Computed values

compound  space group  case  method  remark  Voronoi spin population of the atom [electrons]  local s-channel spin population (PAW-sphere projection) [electrons]  site-projected net spin of p character (PAW sphere) [electrons]  d-orbital spin population in the atom's PAW sphere [electrons]
HfO2  Pca2_1, No. 29  N–Si defect pair (NO–SiHf), charge 0, spin 1/2, on the O site with 3 Hf at a mean 2.10 Å, about C1 symmetry, nucleus: Si with 4 O at 1.69 to 1.97 Å and 1 N at 1.83 Å, part of the defect, 1.83 Å from the atom with the most spin  HSE06  this charge is never the stable one; the electron may be partly the host's own  -0.012  -0.005  -0.008  -0.001